Calculated properties

At the PBEsol ΔSCF on r2SCAN+rVV10 geometries level, a Cl atom (bonded to 3 Rh of the surface) of reacted SiMe2Cl2 (split into C2H6ClSi (on Rh) and Cl (on Rh)) on clean Rh(111) (1.01 nm⁻² coverage) (remark: its lab check passed, but had no case like this; other products may be lower) shows a core-level Cl 2p3/2 binding energy (from the Fermi level, calibrated to one measured line) of 198.78 eV. At the DFT-HSE06 level, a complex of a substitutional Mg impurity at the Ga site and a N vacancy defect (MgGa–VN) in wurtzite GaN (P6_3mc) (charge +1, spin 1/2, about Cs symmetry, nucleus: Ga with 3 N at 1.89 to 1.90 Å, with the most spin, mean of 2 alike) (remark: this charge is never the stable one; the isotropic part lacks core polarization) shows an isotropic ⁶⁹Ga hyperfine coupling a of 92.5 MHz and an axial ⁶⁹Ga hyperfine coupling b (A∥ = a + 2b) of 32.0 MHz. According to r2SCAN+rVV10, a surface Mo atom (bonded to O and 10 Mo, and to Cl of the adsorbate; 1.1 Å below the adsorbate-free surface's top heavy atom; one of 3 alike) beside the adsorbed product of the step HfCl4 → HfCl3* + Cl* on Mo(110)-(2×1) with 0.5 ML of O in threefold hollow sites (0.89 nm⁻² coverage) (remark: the product may have lower forms) has a bond length Mo-O of 2.06 Å, a shortest bond length Mo-Mo of 2.61 Å, a longest bond length Mo-Mo of 3.23 Å and a bond length Mo-Cl (to the adsorbate) of 2.62 Å. At the DFT-r2SCAN level, an O atom (bonded to 1 In and 3 Ga; to 1 In and 2 Ga without the defect; 2.07 Å from the defect) at an O vacancy holding one H (charge -1; as H on metal; the missing O was bonded to 3 Ga; nearest metals Ga at 2.1 Å, Ga at 2.2 Å, Ga at 2.3 Å, Ga at 3.1 Å and Ga at 3.7 Å) in a-In-Ga-O (cation ratio In:Ga = 1:5) (remark: such values missed their lab check; a learned potential made the glass; metals trap two of the electrons, and in HSE06 such forms are almost never as stable as charge +1; includes a lasting rearrangement of the glass; the sign means little, as η is near 1) shows a quadrupole coupling C_Q of ¹⁷O of 1.88 MHz and a field-gradient asymmetry η of 0.98. According to optB88-vdW//rev-vdW-DF2, the reaction Mo(cyclo[CCHCHCHCHCH])(C6H6)* → Mo(C6H6)* + cyclo[CCHCHCHCHCH]* on Si-terminated hexagonal MoSi2(10-11) (remark: this method puts whole depositions too far uphill) has a reaction energy (each species adsorbed separately) of -0.76 eV. According to r2SCAN+rVV10//rev-vdW-DF2, adsorbed atomic N on Si-terminated Mo5Si3(110) (remark: the same calculation in rev-vdW-DF2 missed its lab check) has a formation energy (against NH3(g) and H2(g)) of -0.07 eV. According to r2SCAN-D4/SMD//B3LYP-D4, the conversion of H2O + SiF3(OS(O)2(OH)) to H2SO4 + SiF3(OH) in water (1 molar in pure water, molecules treated as undissociated, explicit solvent omitted) (remark: checked against only a few measurements) has a Gibbs energy of reaction at 25 °C of -49.1 kJ/mol. According to r2SCAN+rVV10, a C atom (in CH3; bonded to 3 H, and to Al of the surface) of reacted SiHMe3 (split into C2H7Si (on Al and N) and CH3 (on Al)) on clean (10-10)-oriented AlN surface (1.08 nm⁻² coverage) (remark: other products may be lower) has a shortest bond length C-H of 1.09 Å, a longest bond length C-H of 1.10 Å, a bond length C-Al (to the surface) of 1.98 Å and a height above the adsorbate-free surface's top heavy atom of 2.1 Å.